Calculations on P_Si-N_C in 3C-SiC with HSE yield a trap level Et − Ev (+2/0) of 1.97 eV and a trap depth Ec − Et (+2/0) of 0.25 eV.
With r2SCAN with HSE06 band edges, we obtain for H_i in antifluorite Mg2C (growth conditions most conducive to defect formation) (remark: further charges may be stable) a formation energy in the +1 charge state with the Fermi level at the valence band maximum of 0.01 eV and a formation energy in the -1 charge state with the Fermi level at the valence band maximum of 2.74 eV.
With r2SCAN with HSE06 band edges, we obtain for Al on Li's site in Li5AlO4 [Pbca] (site 8c at 0.1 0.14 0.13) (remark: further charges may be stable) a trap level Et − Ev (+2/+1) of 5.01 eV, a trap depth Ec − Et (+2/+1) of 1.62 eV, a trap level Et − Ev (+1/0) of 5.59 eV and a donor ionization energy (+1/0) of 1.03 eV.
Calculations on a neutral Au vacancy in Sr3Au2 [R-3] (Au-rich) with r²SCAN yield a formation energy before geometry optimization of 1.87 eV.
Calculations on Ni_Zn in Zn2TeSe [Cm] (2a site at (0.24, 0, 0.75)) with r2SCAN+rVV10 with HSE06 band edges yield a ZPL energy for hole capture by the -1 charge state of 1.21 eV, a reorganization energy for hole capture by the q = -1 defect of 0.13 eV, an Eem (radiative h⁺ capture, initial charge -1) of 1.08 eV and a PL FWHM (300 K, hole capture, initial charge -1) of 0.19 eV.
With r2SCAN with HSE06 band edges, we obtain for F_O in K3(SeO4)F [I4/mcm] a ZPL energy for hole capture by the -1 charge state of 3.16 eV, a reorganization energy for hole capture by the q = -1 defect of 1.40 eV, a mean energy of the phonons coupled to hole capture by a centre of charge -1 of 44 meV, a S (Huang–Rhys, lower bound) for h⁺ capture at q = -1 of 32.0, a classical hole capture barrier (q = -1) of 0.55 eV and an Eem (radiative h⁺ capture, initial charge -1) of 1.76 eV.
With r2SCAN+U, we obtain for a NiSnTeO6(0001) slab [P-31c] (terminated by a half-occupied layer of Sn, with 3 O beneath, from the bulk band edges) an electron affinity (EA) of 5.84 eV.
Calculations on Al_Y in YAP (YAlO3) with r2SCAN with HSE06 band edges yield a N_unpaired (q = +2) of 0.00, a N_unpaired (q = +1) of 1, a N_unpaired (q = 0) of 0.00, a N_unpaired (q = -1) of 1 and a N_unpaired (q = -2) of 0.00.
Calculations on S_i in cubic spinel ZnAl2S4 (growth conditions most conducive to defect formation) with r2SCAN with HSE06 band edges yield a formation energy for EF in the middle of the band gap of 2.65 eV.
With r²SCAN, we obtain for an YbIrIn5(112) slab [P4/mmm] (terminated by 2 In, with YbIrIn beneath) a vacuum work function of 4.12 eV.
With r2SCAN with HSE06 band edges, we obtain for Sn on Te's site in α-TeO2 [P41212] (in the growth that favours it most) (remark: further charges may be stable) a formation energy in the 0 charge state with the Fermi level at the valence band maximum of 2.20 eV, a formation energy in the -1 charge state with the Fermi level at the valence band maximum of 4.51 eV and a formation energy in the -2 charge state with the Fermi level at the valence band maximum of 6.88 eV.
With r2SCAN with HSE06 band edges, we obtain for CdGa4As4Se [R3m] a p-type doping limit above the VBM of -0.10 eV and an n-type doping limit below the CBM of -0.31 eV.
With r²SCAN, we obtain for a chemically disordered alloy of Sc5Si2.25Sn0.75 [P63/mcm] an enthalpy of mixing of 16.6 meV atom⁻¹, a ΔH_mix/[x(1 − x)] of 0.236 eV per shared site, a ρ_calc of 3.80 g/cm³ and a volume in excess of the Vegard's law prediction of 0.1 %.
With HSE, we obtain for the (110) surface of PbPo [Fm-3m] (ending in PbPo over PbPo, from the bulk band edges) an electron affinity (EA) of 3.98 eV.
Calculations on Sc3C4 [P4/mnc] with r²SCAN yield a minimum C–C interatomic distance of 1.28 Å and a distance between the nearest scandium and carbon atoms of 2.16 Å.
With HSE, we obtain for interstitial Se in Sr6SeS5 [C2/m] (remark: further charges may be stable) a trap level Et − Ev (+2/0) of 0.38 eV and a trap depth Ec − Et (+2/0) of 2.97 eV.
With r²SCAN, we obtain for Ga_i-In_Ga in wurtzite GaN a trap level Et − Ev (+3/+1) of 1.43 eV.
Calculations on a monoclinic GdNbO4(11-1) slab (O-terminated, with Gd beneath) with r²SCAN yield a theoretical surface bandgap Eg of 4.14 eV.
Calculations on Ga_Zn in AgZnGaS3 [Cm] with HSE yield a trap level Et − Ev (+1/0) of 1.90 eV and a donor ionization energy (+1/0) of 0.03 eV.
With r2SCAN+rVV10, we obtain for the (001) surface of Ca5Sb2As2 [Cmce] (ending in 2 Ca over Sb) a half the trace of the surface stress tensor (tensile positive) of 0.4 N/m.
With HSE, we obtain for Mo migration by the interstitial mechanism in Cu2O [Pn-3m] (cuprite, charge +2) (remark: The search reached its limit of time before it had tried every likely hop, so a lower path is likelier than usual; The other spins' values for the smaller cell count from the closed shell's lowest compact form, which in r2SCAN lies 0.32 eV above this record's lowest form in that cell) a migration barrier in all three dimensions of 1.03 eV.
Calculations on Zr_Tb in α-Tb2S3 (Wyckoff site 4c, atomic coordinates 0.01, 0.25, 0.19) with r2SCAN with HSE06 band edges (remark: 4f levels left out) yield a trap level Et − Ev (+1/0) of 1.30 eV and a donor ionization energy (+1/0) of 0.02 eV.
With HSE, we obtain for a Sn(SCN)F(001) slab [Pnma] (S-terminated, with SnC beneath, from the bulk band edges) an ionization potential of 6.21 eV.
Calculations on Lu_Hf-Lu_Hf in monoclinic HfO2 [P21/c] with PBE0 (remark: the host may rearrange around Lu_Hf–Lu_Hf(0)) yield a binding energy of the complex for (Lu_Hf–Lu_Hf)^{×} formed from Lu_Hf^{×} + Lu_Hf^{×} (isolated defects minus complex) of 1.15 eV.
Calculations on Ge on Si's site next to a vacancy of Si in diamond cubic Si [Fd-3m] with HSE yield a trap level Et − Ev (+2/+1) of 0.10 eV, a trap depth Ec − Et (+2/+1) of 1.05 eV, a trap level Et − Ev (+1/0) of 0.18 eV, a donor ionization energy (+1/0) of 0.97 eV, an acceptor ionization energy (0/−1) of 0.70 eV and a trap depth Ec − Et (0/−1) of 0.45 eV.
Calculations on Tm_Ca in Ca3SbBO3 [P63/mmc] (on the 2b lattice site at 0, 0, 0.25) with r2SCAN with HSE06 band edges (remark: further charges may be stable) yield a PL FWHM (300 K, hole capture, initial charge 0) of 0.36 eV.
With r2SCAN with HSE06 band edges, we obtain for S_In in InPS4 [I-4] (growth conditions most conducive to defect formation) a formation energy in the +3 charge state with the Fermi level at the valence band maximum of 0.65 eV, a formation energy in the +2 charge state with the Fermi level at the valence band maximum of 0.65 eV, a formation energy in the +1 charge state with the Fermi level at the valence band maximum of 0.91 eV, a formation energy in the 0 charge state with the Fermi level at the valence band maximum of 1.58 eV and a formation energy in the -1 charge state with the Fermi level at the valence band maximum of 2.94 eV.
With r2SCAN+U, we obtain for the (101) surface of beta-VO(SO4) [Pnma] (ending in O over V) an E − E_VBM of occupied surface states of 0.57 eV and a half the trace of the surface stress tensor (tensile positive) of 0.3 N/m.
Calculations on a chemically disordered alloy of Nb0.5Mo0.5Se2 [R3m] with r2SCAN+rVV10 yield a mean magnitude of ms(Mo) inside atomic spheres of 0.09 Bohr magnetons and a mean magnitude of ms(Nb) inside atomic spheres of 0.06 Bohr magnetons.
With r²SCAN, we obtain for a brannerite-type MgV2O6(20-1) slab (O-terminated, with V beneath) an E − E_VBM of occupied surface states of 0.33 eV and a half the trace of the surface stress tensor (tensile positive) of 0.7 N/m.
Calculations on a Ni8Ir(110) slab [I4/mmm] (terminated by 3 Ni, with Ni2Ir beneath) with r²SCAN yield a vacuum work function of 4.85 eV.
With r²SCAN, we obtain for a Ho5Mg24(211) slab [I-43m] (Ho-terminated, with 2 Mg beneath) a vacuum work function of 3.30 eV.